An As dopant on a S site (As_S) (next to 3 W) in W₃VS₆Se₂ in Imm2 (1/12 substitution) was studied in HSE06+D3(BJ) (remark: doubtful: it includes the strain energy of another functional's geometry), where its substitution energy E_sub equals 2.6 eV.
Within r2SCAN+SOC, a W dopant on a Ti site (W_Ti) (14-fold site) in Ti₃NbMn₄ in Pmmm (1/12 substitution) is found to have a substitution energy E_sub of -0.2 eV.
A Bi dopant on a Pb site (Bi_Pb) (site 1 of 2) in SrCaPb₂Te₄ in P2/m (1/8 substitution) was studied in vdW-DF (remark: doubtful: it includes the strain energy of another functional's geometry), where its substitution energy E_sub equals 1.7 eV.
La substituting for Sr in Sr2Pd4InAs3 in C222 (1 in 6) was studied in r2SCAN, where its substitution energy E_sub equals -0.8 eV.